{"compound": "hydroxylated monoclinic HfO2(-111), with 2.3 terminal OH and 2.3 bridging OH per nm²", "system": "surface Hf atom (bonded to 6 O, and to N of the adsorbate; 1.6 Å below the adsorbate-free surface's top heavy atom) beside the adsorbed product of the step (O)2Hf(NMe2)2* + H2O → (O)2Hf(NMe2)(OH)* + HNMe2 (earlier: Hf(NMe2)4 binds at O-H and loses NMe2 as HNMe2, then the grafted group loses NMe2 as HNMe2 to another O-H), coverage 0.76 per nm²", "method": "HSE06 ΔSCF on r²SCAN+rVV10 geometries", "remark": "its lab check passed, but had no case like this; the product may have lower forms; less sure for a transition metal in a compound", "XPS chemical shift of Hf 4f7/2 from the substrate component [eV]": 0.09}